Simulation summary

r2SCAN+rVV10 gives CsVI3 in P63/mmc (remark: doubtful: it includes the strain energy of another functional's geometry) a ΔHf of -1.48 eV atom⁻¹.